Sr2ScO3F (P4/nmm), V_{Sr}^0 (5-fold site), 28-atom supercell / r2SCAN / net spin moment of the cell 2 μB / largest spin moment on one atom 0.289 μB
La2CoCrO6 (R-3), V_{La}^0, 40-atom supercell / r2SCAN / net spin moment of the cell 17 μB / largest spin moment on one atom 2.457 μB
scheelite-type barium tungsten oxide, Cs_{Ba}, sublattice concentration 1/4 / RS-DDH / net spin moment of the cell 1 μB / largest spin moment on one atom 0.326 μB
YSc2GaN4 (Pm), V_{N}^0 (next to 1 Ga, 1 Sc and 2 Y), 32-atom supercell / mTASK / net spin moment of the cell 1 μB / largest spin moment on one atom 0.236 μB
ilmenite nickel titanium trioxide, P_{O}, sublattice concentration 1/24 / PBEsol (remark: not the ground state) / net spin moment of the cell 13 μB / largest spin moment on one atom 1.498 μB
SrLa2P2N6 (P-1), neutral N vacancy (site 3 of 3), 33-atom cell / PBEsol / net spin moment of the cell 1 μB / largest spin moment on one atom 0.114 μB
caesium hexachloroplumbate(IV) (P-3), V_{Cs}^0, 27-atom supercell / r2SCAN / net spin moment of the cell 0.998 μB / largest spin moment on one atom 0.076 μB
CaZn3F8 (Cm), V_{Zn}^0 (site 1 of 3), 36-atom supercell / r2SCAN+D3(BJ)-ATM (remark: doubtful) / net spin moment of the cell 2 μB
MgVO3 (Cmcm), Ni_{V}, 25% Ni doping / LDA+U (remark: doubtful: the moment doesn't fit the electron count, so bands are partly filled on this k-mesh) / net spin moment of the cell 4.159 μB / largest spin moment on one atom 1.777 μB
laitakarite (Bi4Se3) (R-3m), C_{Se} (3-fold site), sublattice concentration 1/12 / HSE06+D3(BJ) (remark: doubtful) / net spin moment of the cell 0.249 μB / largest spin moment on one atom 0.019 μB
zinc thioindate (P63mc), V_{In}^0 (4-fold site), 42-atom supercell / vdW-DF-C09 (remark: doubtful: the moment doesn't fit the electron count, so bands are partly filled on this k-mesh) / net spin moment of the cell 1.862 μB / largest spin moment on one atom 0.356 μB
keatite (silicon(IV) oxide) (P43212), As_{Si} (site 1 of 2), sublattice concentration 1/12 / N12 / net spin moment of the cell 1.001 μB / largest spin moment on one atom 0.247 μB
strontium dioxide (Cmcm), In_{Sr}, sublattice concentration 1/12 / r2SCAN-L / net spin moment of the cell 1 μB / largest spin moment on one atom 0.250 μB
Na2NiPbO4 (P2/m), F substituting for O (next to 3 Na, 2 Ni and 1 Pb), 25% F / r2SCAN / net spin moment of the cell 1 μB / largest spin moment on one atom 0.354 μB
Mg2NiO3 (P-3m1), neutral Mg vacancy, 54-atom cell / r2SCAN+rVV10 / net spin moment of the cell 16 μB / largest spin moment on one atom 1.653 μB
YScCu2O2Se2 (P4mm), neutral Cu-on-Se antisite (site 2 of 2), 32-atom cell / PBEsol (remark: doubtful: the moment doesn't fit the electron count, so bands are partly filled on this k-mesh) / net spin moment of the cell 0.555 μB / largest spin moment on one atom 0.042 μB
Na4CoO4 (P-1), V_{Na}^0 (site 1 of 4), 36-atom supercell / r2SCAN (remark: not the ground state) / net spin moment of the cell 19 μB / largest spin moment on one atom 3.063 μB
CuAsO4 (C2/c), V_{Cu}^0, 36-atom supercell / r2SCAN+D4 / net spin moment of the cell 3 μB / largest spin moment on one atom 0.633 μB
In2BP3 (I-4m2), Fe substituting for In, 1 in 10 / HSE06 (remark: doubtful) / net spin moment of the cell 1 μB
Ruddlesden-Popper Sr2TiO4 (I4/mmm), Gd substituting for Sr, 1 in 10 / r2SCANh (remark: doubtful) / net spin moment of the cell 6.5 μB / largest spin moment on one atom 6.944 μB
YSiTe3 (P-31m), Sb_{Te}, sublattice concentration 1/18 / revTPSS / net spin moment of the cell 1 μB / largest spin moment on one atom 0.234 μB
MgZn7S4Se4 (P3m1), Li_{i}^0, 48-atom supercell / HSE06 (remark: doubtful) / net spin moment of the cell 0.000 μB / largest spin moment on one atom 0.000 μB
Na2PbMnCl6 (R3), Au_{Mn}, sublattice concentration 1/4 / r2SCAN+rVV10 / net spin moment of the cell 16 μB / largest spin moment on one atom 4.559 μB
B5P2As2Sb (R3m), V_{As}^0 (site 2 of 2), 30-atom supercell / WC (remark: doubtful: the moment doesn't fit the electron count, so bands are partly filled on this k-mesh) / net spin moment of the cell 0.876 μB / largest spin moment on one atom 0.042 μB